Simulation summary

At the PBEsol level, a Hf monomer on W(110) (remark: the same calculation in r2SCAN+rVV10 missed its lab check on metal adatoms) shows an Eb of the adatom relative to the free atom (negative = bound) of -6.997 eV. According to r2SCAN+rVV10, a Mn monomer on Rh(111) (remark: this method missed its lab check on metal adatoms; the slab's magnetism may be an artefact) has an Eb of the adatom relative to the free atom (negative = bound) of -3.719 eV. According to RPBE, one adsorbed In atom on the bare (110) surface of RuAl (remark: the same calculation in r2SCAN+rVV10 missed its lab check on metal adatoms) has an Eb of the adatom relative to the free atom (negative = bound) of -2.702 eV. According to PBEsol, a single Cl adatom on monolayer MoTe2 (remark: not checked against measurements) has an Eb of the adatom relative to the free atom (negative = bound) of -1.569 eV. According to HSE06+D3(BJ)//r2SCAN+rVV10, a lone H adatom on an octahedrally coordinated (1T) SnS2 monolayer (remark: not checked against measurements; the program warned about an electronic state; may depend on the cell and k-mesh) has an Eb of the adatom relative to the free atom (negative = bound) of -1.211 eV. At the PBEsol level, an Ag monomer on Re(0001) (remark: the same calculation in r2SCAN+rVV10 missed its lab check on metal adatoms) shows an Eb of the adatom relative to the free atom (negative = bound) of -2.982 eV. At the HSE06+D3(BJ)//r2SCAN+rVV10 level, a single Ga adatom supported on a MoS2 monolayer sheet (remark: the same calculation in r2SCAN+rVV10 missed its lab check on metal adatoms; D3's coefficients switch near this geometry) shows an Eb of the adatom relative to the free atom (negative = bound) of -1.555 eV. According to r2SCAN+rVV10, a Nb monomer on Fe(100) (remark: this method missed its lab check on metal adatoms; functionals disagree on its spin) has an Eb of the adatom relative to the free atom (negative = bound) of -5.387 eV. At the rev-vdW-DF2 level, a single Ir adatom on a bare wurtzite ZnO (10-10) slab (remark: the same calculation in r2SCAN+rVV10 missed its lab check on metal adatoms; the adatom is metastable, as it's lower once it enters or rearranges the surface) shows an Eb of the adatom relative to the free atom (negative = bound) of -3.356 eV. At the PBEsol level, one adsorbed Si atom on the bare (110) surface of GaAs (remark: not checked against measurements; the adatom is metastable, as it's lower once it enters or rearranges the surface) shows an Eb of the adatom relative to the free atom (negative = bound) of -3.194 eV. At the r2SCAN+rVV10 level, one adsorbed Pd atom on the bare (110) surface of InP (remark: this method missed its lab check on metal adatoms; the adatom is metastable, as it's lower once it enters or rearranges the surface; it lies within the top layers, so is no ordinary adatom) shows an Eb of the adatom relative to the free atom (negative = bound) of -3.771 eV. At the rev-vdW-DF2 level, a single Ge atom adsorbed on the bare (001) surface of W2N in the tetragonal β-Mo2N structure (remark: not checked against measurements; the surface is metastable, as it has a lower form) shows an Eb of the adatom relative to the free atom (negative = bound) of -5.259 eV. At the RPBE level, a B monomer on Mo(211) (remark: not checked against measurements) shows an Eb of the adatom relative to the free atom (negative = bound) of -5.884 eV. According to r2SCAN+rVV10, an In monomer on Nb(110) (remark: this method missed its lab check on metal adatoms) has an Eb of the adatom relative to the free atom (negative = bound) of -3.014 eV. According to RPBE, a P monomer on Pt(111) (remark: not checked against measurements) has an Eb of the adatom relative to the free atom (negative = bound) of -5.208 eV. At the RPBE level, a single Ti atom adsorbed on the Cu(110) surface at a biaxial tensile strain of 3% (remark: the same calculation in r2SCAN+rVV10 missed its lab check on metal adatoms; the adatom is metastable, as it's lower once it enters or rearranges the surface) shows an Eb of the adatom relative to the free atom (negative = bound) of -3.678 eV. According to rev-vdW-DF2, a single W adatom on bare WC(0001), ending in W (remark: the same calculation in r2SCAN+rVV10 missed its lab check on metal adatoms) has an Eb of the adatom relative to the free atom (negative = bound) of -6.731 eV. According to HSE06+D3(BJ)//r2SCAN+rVV10, one adsorbed Re atom on the bare (100) surface of MgO (remark: the same calculation in r2SCAN+rVV10 missed its lab check on metal adatoms) has an Eb of the adatom relative to the free atom (negative = bound) of -1.051 eV. According to PBEsol, one adsorbed V atom on an Hf(0001) substrate (remark: the same calculation in r2SCAN+rVV10 missed its lab check on metal adatoms) has an Eb of the adatom relative to the free atom (negative = bound) of -4.365 eV. According to rev-vdW-DF2, a single Si adatom on monolayer 1T-PtS2 (remark: not checked against measurements) has an Eb of the adatom relative to the free atom (negative = bound) of -2.329 eV. At the HSE06+D3(BJ)//r2SCAN+rVV10 level, one adsorbed N atom on the bare (110) surface of InAs (remark: not checked against measurements; the adatom is metastable, as it's lower once it enters or rearranges the surface) shows an Eb of the adatom relative to the free atom (negative = bound) of -2.281 eV. According to HSE06+D3(BJ)//r2SCAN+rVV10, single-atom Sn on H-saturated diamond(111) (one H per top-layer C) (remark: the same calculation in r2SCAN+rVV10 missed its lab check on metal adatoms) has an Eb of the adatom relative to the free atom (negative = bound) of -0.551 eV. According to PBEsol, a single Ag adatom supported on a MoSe2 monolayer sheet (remark: the same calculation in r2SCAN+rVV10 missed its lab check on metal adatoms) has an Eb of the adatom relative to the free atom (negative = bound) of -0.819 eV. According to RPBE, a Pb monomer on Au(111) (remark: the same calculation in r2SCAN+rVV10 missed its lab check on metal adatoms) has an Eb of the adatom relative to the free atom (negative = bound) of -2.772 eV.